| Formula | Space group | Functional | Remark | Mixing enthalpy with respect to Cm Hg4SSe3 and Cm Hg4STe3 [meV per atom] |
|---|---|---|---|---|
| ordered HgS0.25Te0.25Se0.5 | Cm, no. 8 | DFT-LDA | doubtful: it includes the strain energy of another functional's geometry | 7.840 |